Crystal; System; Method; Remark; Shift of the vacuum level by the adsorbate (relative to the adsorbate-free surface) [eV]
dehydrated a-SiO2 surface carrying free OH groups (1.4 per nm²) alongside strained, exposed Si atoms; intact adsorbed trisilylamine, coverage = 0.69/nm2; r2SCAN on r2SCAN+rVV10 geometries; "one small patch, and a learned potential made the glass; the surface is metastable, as it has a lower form; at best metastable, as a reacted form is lower"; -0.71